Simulation summary

At the r²SCAN+rVV10 level, the band of the antisymmetric Si-N stretch of NH bonded to two Si (one mode per cell) at the reacting site after the step N-H* + SiMe3(NMe2) → N-SiMe3* + HNMe2 on silicon (100)-(2×1) surface with one NH$_{2}$ group and one hydrogen atom per dimer and the groups lined up on one side of the row (supercell cross-section 1.2 nm²) (remark: the product may have lower forms) shows an ω$_{harm}$ of 953 cm^-1.